{"formula": "amorphous SiO2 with 4.1 OH per nm²", "case": "inhibitor layer of octylphosphonic acid (bound by OctPO3H2 + OH* → PC8H18O3* + H2O), 1.45 nm² cell, 0.7 molecules per nm²", "xc": "r2SCAN+rVV10", "remark": "one patch of a glass that a learned potential made; the slab has a lower form", "highest occupied level of the slab (relative to vacuum) [eV]": -7.51, "lowest unoccupied level of the slab (relative to vacuum) [eV]": -1.64}